PBE+U run on Eu2Ga7Li in P-4m2 finished: maximum atom-resolved spin moment = 6.730 μB
PET-OMAD-S (machine-learned potential) run on Hg2SbZr in I-4m2 finished: isotropic shear modulus μ (Hill approximation) = 30.60 GPa, E_VRH = 82.50 GPa, elastic stiffness constant C11 = 114.7 GPa, elastic stiffness constant C12 = 87.82 GPa, elastic stiffness constant C13 = 69.80 GPa, elastic stiffness constant C33 = 130.2 GPa
PBEsol0 run on CdCs4MgPb2 in C2/m finished: calculated band gap Eg = 1.0 eV
DFT (r2SCAN) run on chalcopyrite silver gallium sulfide (remark: doubtful: two programs disagree under PBEsol) finished: c = 10.40 angstrom, shortest bond length from S to its first coordination sphere = 2.287 angstrom; vs experiment: a = 5.75, c = 10.29 Å (chalcopyrite, 298 K)
DFT (r2SCAN) run on Ni5Si in Cmmm, FM finished: calculated band gap Eg = 0.0 eV
DFT (PBEsol) run on VMoP2 in P-6m2 finished: density of electronic states g(E) within roughly 0.4 eV on either side of the Fermi level = 0.519 states/eV per atom, Γ-point frequency of the computational cell's topmost phonon branch = 454.0 cm⁻¹, total energy with respect to the P63/mmc-ordered phase = 34.27 meV per atom
SevenNet-0 (machine-learned potential) run on Y6In2CN in P4/mmm finished: enthalpy of formation = -0.8 eV/atom
SevenNet-0 (machine-learned potential) run on Al3CoHf3Rh2 in P-62m (remark: doubtful: it relaxed to a cell whose proportions differ from the given one's by over 8%) finished: atomic volume = 16 Å3/atom
PBEsol+SOC run on CMn2 in Pnnm finished: magnetization M = 1.0 μ_B/atom
CAM-B3LYP run on AlGa2O6Sc in C2/m, using the Lu2ScAlO6 cell parameters finished: calculated Eg^dir = 5.645 eV
MN12-SX run on Ag2S2Sr in I41/amd, +1.5% uniaxial strain parallel to [100] finished: calculated band gap Eg = 3.2 eV
DFT (PBEsol) run on FeInNbRu in F-43m finished: elastic stiffness constant C44 = 102.3 GPa, νH = 0.310, polycrystalline P-wave velocity = 5.865 km s⁻¹, polycrystalline shear wave velocity = 3.076 km s⁻¹, Debye temperature from elastic constants = 416.6 K
r2SCAN+rVV10 run on In2NiAu3Sn3 in P3m1 finished: calculated band gap Eg = 0.0 eV
DFT (PBEsol) run on InSb (indium antimonide), +0.8% (110) biaxial strain finished: total energy per atom referenced to zero strain = 0.723 meV per atom, average in-plane stress (tensile positive) = 0.644 GPa
BEEF-vdW run on ClF6Rb in R-3m (remark: doubtful) finished: electron effective mass = 2.17 m_e
DFT (r2SCAN) run on Au2LaLi2 in I4/mmm, -0.8% (001) biaxial strain finished: (001) out-of-plane strain = 0.822 %
OFR2 run on BaHfP2 in R-3m finished: density of electronic states g(E) within roughly 0.2 eV on either side of the Fermi level = 0.156 states/eV per atom, avg. Fermi velocity vF = 5.200 10⁵ m/s
DFT (r2SCAN) run on Ag3AsO4 (silver arsenate) in R3c finished: lattice constant a = 8.698 angstrom, c = 10.62 angstrom, theoretical density = 6.620 g/cm^3, ⟨dNN⟩ = 1.919 angstrom, shortest bond length from As to its first coordination sphere = 1.697 angstrom, longest As–neighbour distance in the first coordination sphere = 1.716 angstrom; vs experiment: Ag3AsO4 (P-43n): density 6.66 g/cm³ (298 K)
DFT (r2SCAN) run on BaGd2Se3 in C2/m, +1.6% (100) biaxial strain, out-of-plane dimension fixed finished: density of electronic states g(E) within roughly 0.4 eV on either side of the Fermi level = 0.654 states/eV per atom, maximum atom-resolved spin moment = 7.120 μB, total energy per atom referenced to zero strain = 6.472 meV per atom, average in-plane stress (tensile positive) = 2.211 GPa
HSEsol run on Ni2TaZn in P4/mmm, using the MgTaNi2 cell parameters finished: calculated band gap Eg = 0.0 eV
r2SCAN+D3(BJ) run on Pt3ZrTeSe7 in P3m1, +1.5% uniaxial strain along [11-20] finished: mean ε_trans = -0.716 %
DFT (r2SCAN) run on MoAs2 in C2/m, +2.4% biaxial strain in the (001) plane finished: longest As–neighbour distance in the first coordination sphere = 3.009 angstrom, (001) out-of-plane strain = -1.464 %
RPA@r2SCAN run on C2SiZr in P-4m2 finished: enthalpy of formation = 0.0 eV/atom
hybrid DFT (HSE06) run on Bi2Mn2Ra in I4/mmm (remark: not the ground state) finished: calculated band gap Eg = 0.0 eV
DFT (PBEsol) run on Bi2Ge2Te5 in Cm, +1.6% (100) biaxial strain finished: atomic volume = 32 Å3/atom
DFT (LDA) run on GeMnRhRu in F-43m, -2% (001) biaxial strain finished: density of electronic states g(E) within roughly 0.2 eV on either side of the Fermi level = 0.597 states/eV per atom, avg. Fermi velocity vF = 2.234 10⁵ m/s, spin polarisation near the Fermi level = 85.23 %, maximum atom-resolved spin moment = 3.112 μB, magnetocrystalline anisotropy K per atom (K > 0 for an easy axis) = 0.055 meV per atom, magnetocrystalline anisotropy energy per unit volume (positive values favor an easy axis) = 0.692 MJ/m³
vdW-DF-C09 run on Ag2Pd5Te in I4mm finished: enthalpy of formation = -0.1 eV/atom
hybrid DFT (HSE06) run on F2GaO8P2Sr2 in P21/c, -0.75% (001) biaxial strain finished: atomic volume = 13 Å3/atom
MACE-MPA-0 (machine-learned potential) run on CuHgScTe3 in Cm finished: isotropic shear modulus μ (Hill approximation) = 10.06 GPa, E_VRH = 27.80 GPa, νH = 0.382, polycrystalline P-wave velocity = 3.015 km s⁻¹, polycrystalline shear wave velocity = 1.319 km s⁻¹, Debye temperature from elastic constants = 138.1 K
DFT (LDA) run on CoGe2 in I4/mcm finished: density of electronic states g(E) within roughly 0.2 eV on either side of the Fermi level = 0.432 states/eV per atom
vdW-DF-cx run on W2CoNi2Si4 in P3m1 finished: enthalpy of formation = 0.0 eV/atom
PBEsol+DMFT run on CoO6PbRu in P312, -1.5% uniaxial strain parallel to [0001] finished: long-time d-shell moment in the paramagnet (maximum over sites) = 1.279 μB, maximum equal-time d-shell moment = 2.036 μB